First-principles data

MgYZn2Pb [I-4m2] by SCAN → density of states within about 0.2 eV of the Fermi energy 0.232 states/eV per atom
Au2Cu3 [I4/mmm] by WC → density of states within about 0.2 eV of the Fermi energy 0.297 states/eV per atom
LaRuNi [Imma] by DFT (PBEsol) → density of states within about 0.2 eV of the Fermi energy 0.768 states/eV per atom, isotropic shear modulus μ (Hill approximation) 35.51 GPa, Hill-averaged Young's modulus 98.13 GPa, directionally averaged bare plasma frequency 3.683 eV, ρ_0λ averaged over transport directions 12.71 10⁻¹⁶ Ω m², ν_H 0.382
AlTaPt2 [Pmm2] by r2SCAN-L → density of states within about 0.2 eV of the Fermi energy 0.458 states/eV per atom, average Fermi velocity 4.595 10⁵ m/s
ordered Sr0.5Ca0.5IrSi [P4mm] by vdW-DF-C09 → density of states within about 0.2 eV of the Fermi energy 0.541 states/eV per atom
CeC2 [I4/mmm] by hybrid DFT (HSE06) → density of states within about 0.2 eV of the Fermi energy 0.529 states/eV per atom, average Fermi velocity 4.341 10⁵ m/s
Cu2In3 [P-3m1] by r2SCAN+SOC → density of states within about 0.2 eV of the Fermi energy 0.374 states/eV per atom
CaAu2AgZn2 [P-3m1], -1% biaxial strain in the (0001) plane by r2SCAN+SOC → density of states within about 0.2 eV of the Fermi energy 0.339 states/eV per atom, average of the two in-plane principal stresses (tension taken as positive) -1.825 GPa